[MACE-MPA-0+D3(BJ) (machine-learned potential)] LaHI₂ (space group R3m): modulus of rigidity (Hill average) = 10.88 GPa, VRH-averaged elastic modulus E = 27.35 GPa, C11 = 63.49 GPa, C12 = 18.08 GPa, C13 = 3.28 GPa, C33 = 21.36 GPa
[vdW-DF2] MgZn6Te7 (space group R3m) (remark: doubtful: it includes the strain energy of another functional's geometry): ΔEf = -0.49 eV per atom
[r2SCAN+rVV10] HgClI (space group P2₁/m) (remark: without LO-TO splitting): ω_max(Γ) = 283 cm^-1
[r²SCAN] MnNiSn (space group P6₃/mmc) (remark: without LO-TO splitting): ω_max(Γ) = 247 cm^-1
[r²SCAN] HfMnAuRh (space group F-43m): C12 = 160.0 GPa, C44 = 65.97 GPa, maximum site-projected spin moment = 4.149 Bohr magnetons, VRH Poisson's ratio = 0.417
[GW (G0W0 from r2SCAN)] SnSb2Te4 (space group R-3m), +1.5% uniaxial strain along [1-100], other dimensions held: calculated smallest direct gap = 0.443 eV
[r²SCAN] WMo₃ (space group P2/m), uniaxial strain ∥ [001]: +1.5%: cell parameter a = 2.727 Å, unit-cell parameter b = 4.444 Å, c = 5.316 Å, density = 12.34 g/cm3, average nearest-neighbor distance = 2.727 Å, shortest Mo–X distance (X in the first shell) = 2.727 Å
[PBEsol] YCoAl₄ (space group Cmcm): calculated band-gap energy = 0.00 eV